tetragonal NbInBa₂O₆ (space group P4/mmm), +3% equibiaxial strain in (001), other strain components zero
functional: SevenNet-l3i5 (machine-learned potential)
minimum optical phonon frequency ω_min at the Γ point (imaginary modes negative): -313.0 cm^-1

rhombohedral NbCuP₂ (space group R3̄m)
functional: PET-MAD-S 1.6 (machine-learned potential)
remark: doubtful: it relaxed to a cell whose proportions differ from the given one's by over 8%
minimum optical phonon frequency ω_min at the Γ point (imaginary modes negative): 78.62 cm^-1

AlBNP (space group P-6m2), +1.5% biaxial strain in the (0001) plane, other dimensions held
functional: PBE+D3(BJ)
minimum optical phonon frequency ω_min at the Γ point (imaginary modes negative): 51.16 cm^-1

fluorite-type TiH₂, uniaxial strain ∥ [111]: +1.2%
functional: DFT-PBEsol
minimum optical phonon frequency ω_min at the Γ point (imaginary modes negative): 1129 cm^-1

WMoN2 (space group Pmm2)
functional: SevenNet-l3i5 (machine-learned potential)
minimum optical phonon frequency ω_min at the Γ point (imaginary modes negative): 39.50 cm^-1

trigonal Se (space group P3₁21)
functional: DFT-PBE
remark: doubtful: it relaxed to a cell whose proportions differ from the given one's by over 8%
minimum optical phonon frequency ω_min at the Γ point (imaginary modes negative): 95.63 cm^-1

cubic HfSr₂GeO₆ (space group Fm3̄m)
functional: MACE-MPA-0+D3(BJ) (machine-learned potential)
minimum optical phonon frequency ω_min at the Γ point (imaginary modes negative): -100.5 cm^-1

cubic SnTi₃ (space group Pm3̄m), ε = +1.5% along [001], all other strain components zero
functional: DFT-PBE
minimum optical phonon frequency ω_min at the Γ point (imaginary modes negative): 146.7 cm^-1